{"formula": "OH-terminated amorphous SiO2 (4.1 OH nm⁻²)", "case": "reaction C4H10O3P* + H2 → BuPO3H2 + H* at a full inhibitor layer of butylphosphonic acid (bound by BuPO3H2 + OH* → PC4H10O3* + H2O; 3.4 per nm²), lateral cell area 1.45 nm², under 10 Pa of gas", "xc": "transition-state theory on r2SCAN+rVV10", "remark": "this method missed its lab check on layers' densities and losses; one patch of a glass that a learned potential made; the slab has a lower form", "lg(k_des/s⁻¹) for gaseous product desorption, T = 250 °C": 7.6, "log10 of the reaction probability at 250 °C": -17.0}